Simulation summary

We ran DFT (PBEsol) on VFeCo2N in Pmmm, no. 47 and found that its density of states within about 0.4 eV of the Fermi level is 1.097 states/eV per atom, its spin polarisation near the Fermi level is -19.79 %, its largest spin moment on one atom is 1.663 μB and its energy of mixing from VFe3N and VCo3N in the P4/mmm structure is -17.14 meV/atom. When the point defect V(Ge)× (next to 7 Co, 3 Ge and 3 Si) in Co2GeSi in P2_1, no. 4 (32-atom cell) is calculated with DFT (PBEsol), the mean outward shift of the defect site's first shell of neighbours is -0.041 Å and the largest shift of a host atom is 0.167 Å. When the (100) surface of beta-Ga2O3 in C2/m (17.9 Å film) is calculated with optB88-vdW, the ionization energy is 7.27 eV. When the point defect Sr(Rb) in cubic perovskite RbCdF3 (1 in 8) is calculated with DFT (r2SCAN), the theoretical widest gap near the Fermi level is 3.789 eV and the theoretical gap between filled and empty levels is 0.000 eV. When a (010)-oriented surface of VRuO4 in P2_1/c, no. 14 (7.1 Å film) is calculated with DFT-LDA, the density of states within about 0.2 eV of the Fermi level is 0.710 states/eV per atom. We ran DFT (PBE) on a (10-10)-oriented surface of MnCoS2 in P-3m1, no. 164 (5.7 Å film) and found that its work function is 4.96 eV. When a (100)-oriented surface of Ga4AlP5 in Imm2, no. 44 (7.8 Å film) is calculated with DFT (PBEsol), the ionization energy is 5.48 eV. When a (001) film of CoSi (about 9 Å thick) is calculated with DFT-LDA, the work function is 4.84 eV. When Ta2AgCu3 in P3m1, no. 156 is calculated with DFT (PBEsol), the density of states within about 0.4 eV of the Fermi level is 0.564 states/eV per atom. When a (100)-oriented surface of orthorhombic NiGe in Pnma, no. 62 (5.4 Å film) is calculated with DFT-LDA, the work function is 4.46 eV. When the point defect F(O) (site 2 of 2) in Na2LiRh3O6 in C2/m, no. 12 (1 in 18) is calculated with DFT (r2SCAN), the theoretical widest gap near the Fermi level is 0.660 eV and the theoretical gap between filled and empty levels is 0.660 eV. We ran DFT (PBEsol) on the point defect P(N) in rock-salt TiN in Fm-3m, no. 225 (1 in 16) and found that its density of states within about 0.4 eV of the Fermi level is 0.406 states/eV per atom.